{"formula": "single Re atom on free-standing ML 1T-ZrS2 with a top-bottom S vacancy pair at the shortest possible separation", "xc": "RPBE on r2SCAN+rVV10 geometries", "remark": "not checked against measurements; the empty opening is metastable", "activation energy for penetration of the sheet from the site where it lands [eV]": 1.29}